Computed values

1. PtS (space group P42/mmc), -0.5% uniaxial strain along [100]: CHGNet 0.3.0 (machine-learned potential) energy relative to the unstrained cell 0.062 meV/atom, uniaxial stress, positive in tension -0.141 GPa
2. ZrIrP (space group No. 216): HSE06 hybrid DFT computed band gap 1.59 eV
3. Ta2WVC4 (space group No. 38): optB88-vdW density of states within about 0.2 eV of the Fermi level 0.728 states/eV per atom
4. Ti3Mo2 (space group No. 166), -1% biaxial strain in the (0001) plane: HISS (remark: without LO-TO splitting) top optical phonon 273 cm-1